The (0001) surface of dhcp Pd in P63/mmc (11.3 Å film) was studied in PBEsol, where its average distance from each atom to its closest neighbor equals 2.733 angstrom, its distance between the top and bottom atomic planes of the slab equals 8.984 angstrom and its minimum distance between any two atoms equals 2.733 angstrom.
Within PBEsol, the (10-10) surface of TaSiC2 in P63mc (8.3 Å film) is found to have a work function Φ of 3.89 eV.
Within PBE, the (11-20) surface of rhombohedral magnesium tin nitride in R3m (t_film = 8.4 Å) (remark: doubtful: it includes the strain energy of another functional's geometry) is found to have a surface formation energy of 1.42 J/m².
In experiments on PdTe2 (P-3m1), the formation enthalpy is -75.75 kJ/mol (298.15 K, solution calorimetry). 1T-palladium ditelluride was studied in PBE, where its formation energy equals -0.32 eV atom⁻¹.
monoclinic InAl2Ga3N6 in Pm was studied in LDA (remark: doubtful: it includes the strain energy of another functional's geometry), where its formation energy equals -0.90 eV atom⁻¹.
Within WC, monoclinic InGaAlP3 in Cm (remark: doubtful) is found to have a me* of 0.36 m0.
Within r2SCAN, monoclinic NbWSe4 in C2/m (remark: doubtful: it includes the strain energy of another functional's geometry) is found to have a formation energy of -0.75 eV atom⁻¹.
The (001) surface of tetragonal PtCu2 in I4/mmm (t_film = 19.6 Å) was studied in PBE (remark: doubtful: it includes the strain energy of another functional's geometry), where its surface formation energy equals 1.56 J/m².